## Ba2Ca2Sb2O (#139)
DD-r2SCANH results
calculated minimum direct band gap: 1.324 eV